α-cristobalite SiO2(101) surface with 4.9 single silanol groups per nm², surface O atom (bonded to H and Si, and to In of the adsorbate; donating an H bond to O; 0.3 Å below the adsorbate-free surface's top heavy atom) beside intact adsorbed InMe2Cl, coverage 0.61 per nm² by r²SCAN ΔSCF on r²SCAN+rVV10 geometries (remark: its lab check passed, but had no case like this) → core-level O 1s binding energy (from the vacuum level of the adsorbate-free surface, calibrated to one measured line) 538.99 eV, core-level O 1s binding-energy shift (relative to the substrate's own line) 1.02 eV, initial-state part of the O 1s shift (relative to the substrate's own line) 0.96 eV, final-state (screening) part of the O 1s shift (relative to the substrate's own line) 0.06 eV
F-terminated m-HfO2(-111) (18.3 F nm⁻²), O atom (bonded to C, and to Hf of the surface) of intact adsorbed acetone, coverage 0.76 per nm² by HSE06 ΔSCF on r²SCAN+rVV10 geometries (remark: its lab check passed, but had no case like this; the surface is metastable, as it has a lower form; a bond of the surface opens) → core-level O 1s binding energy (from the vacuum level of the adsorbate-free surface, calibrated to one measured line) 539.46 eV, core-level O 1s binding-energy shift (relative to the substrate's own line) 1.51 eV